monoclinic Ag$_{3}$Pd$_{5}$ [C2/m], C2/m atomic arrangement with 46% mixed pairs / r²SCAN / density: 11.30 g/cm^3 / mean distance to the closest neighbouring atom: 2.783 Å / a-axis lattice constant: 19.05 Å / lattice constant b: 2.792 Å / c-axis length: 4.883 Å / conventional unit cell angle β: 104.4 deg
tetragonal LaCoZn$_{6}$ [P4/mmm] / r²SCAN (remark: not the ground state) / density: 6.875 g/cm^3 / mean distance to the closest neighbouring atom: 2.584 Å / a-axis lattice constant: 4.267 Å / c-axis length: 7.829 Å / mean distance d$_{avg}$ of the 5 nearest atoms from the Zn site: 2.531 Å
tetragonal SrPd$_{2}$Si$_{2}$ [P4/nmm] / r²SCAN / density: 6.398 g/cm^3 / mean distance to the closest neighbouring atom: 2.635 Å / a-axis lattice constant: 4.310 Å / c-axis length: 9.964 Å / mean first-shell distance at the Si site: 2.484 Å
CsLaSeTe [R3m] / HSE / density: 4.997 g/cm^3 / mean distance to the closest neighbouring atom: 3.267 Å / a-axis lattice constant: 4.608 Å / c-axis length: 25.93 Å / mean distance d$_{avg}$ of the 3 nearest atoms from the Se site: 3.056 Å
tetragonal Sr$_{3}$RuFe$_{2}$O$_{9}$ [P4/mmm] / r²SCAN / density: 5.848 g/cm^3 / mean distance to the closest neighbouring atom: 2.085 Å / a-axis lattice constant: 3.879 Å / c-axis length: 11.69 Å / mean distance d$_{avg}$ of the 6 nearest atoms from the Ru site: 1.945 Å
trigonal SrMoTeO$_{6}$ [P312] / GGA-PBEsol / density: 5.117 g/cm^3 / mean distance to the closest neighbouring atom: 2.023 Å / a-axis lattice constant: 5.402 Å / c-axis length: 5.228 Å / mean distance d$_{avg}$ of the 6 nearest atoms from the Mo site: 1.938 Å
monoclinic TiHfSn$_{2}$S$_{8}$ [P2/m] / r2SCAN+D3(BJ) / density: 4.525 g/cm^3 / mean distance to the closest neighbouring atom: 2.491 Å / a-axis lattice constant: 5.866 Å / lattice constant b: 7.163 Å / c-axis length: 6.292 Å / conventional unit cell angle β: 91.29 deg
Hf2TiGe2 [P4/mbm] / r²SCAN / density: 10.21 g/cm^3 / mean distance to the closest neighbouring atom: 2.648 Å / a-axis lattice constant: 6.911 Å / c-axis length: 3.748 Å / mean distance d$_{avg}$ of the 4 nearest atoms from the Ti site: 2.700 Å
rhombohedral IrCo$_{2}$AgAl$_{4}$ [R-3m] / r²SCAN (remark: doubtful: the cells may be in different spin or electronic states, so their differences needn't come from the stated change) / density: 8.379 g/cm^3 / mean distance to the closest neighbouring atom: 2.507 Å / a-axis lattice constant: 4.182 Å / c-axis length: 20.64 Å / mean distance d$_{avg}$ of the 8 nearest atoms from the Ag site: 2.598 Å
tetragonal Ba$_{2}$Sc$_{2}$Sn$_{2}$O [I4/mmm] / r²SCAN / density: 5.281 g/cm^3 / mean distance to the closest neighbouring atom: 2.742 Å / a-axis lattice constant: 4.633 Å / c-axis length: 18.11 Å / mean distance d$_{avg}$ of the 2 nearest atoms from the Sc site: 2.317 Å
tetragonal WCu$_{8}$ [I4/mmm] / r²SCAN (remark: doubtful: two programs disagree under PBEsol) / density: 10.56 g/cm^3
tetragonal Sr$_{2}$TaPt$_{4}$Si$_{3}$ [P-4m2] / r²SCAN / density: 10.68 g/cm^3 / mean distance to the closest neighbouring atom: 2.641 Å / a-axis lattice constant: 4.342 Å / c-axis length: 10.07 Å / mean distance d$_{avg}$ of the 16 nearest atoms from the Sr site: 3.314 Å
Zr4FeNi [I422] / r²SCAN / density: 7.143 g/cm^3 / mean distance to the closest neighbouring atom: 2.718 Å / a-axis lattice constant: 6.317 Å / c-axis length: 5.586 Å / mean distance d$_{avg}$ of the 10 nearest atoms from the Fe site: 2.733 Å
Ba2ScC4 [I4/mmm] / r²SCAN / density: 4.340 g/cm^3 / mean distance to the closest neighbouring atom: 2.424 Å / a-axis lattice constant: 4.351 Å / c-axis length: 14.86 Å / mean first-shell distance at the C site: 2.171 Å
tetragonal Hf$_{2}$IrPtCu$_{2}$Al$_{2}$ [P4mm] / r²SCAN / density: 12.29 g/cm^3 / mean distance to the closest neighbouring atom: 2.608 Å
tetragonal CaIr$_{2}$Pb$_{7}$ [I4/mmm] / r²SCAN / density: 11.87 g/cm^3 / mean distance to the closest neighbouring atom: 2.976 Å / a-axis lattice constant: 4.778 Å / c-axis length: 22.98 Å / mean first-shell distance at the Pb site: 3.185 Å